Computed values

a single Nb adatom at a B step (with a triangular microfacet) of Rh(111); PBEsol (remark: the adatom is metastable, as it's lower once it enters or rearranges the surface); distance to the closest Rh atom at the foot of the step: 2.45 Å; QTAIM charge at the foot of the step: 1.12 e; unsigned Hirshfeld atomic spin moment at the foot of the step: 0.00 μB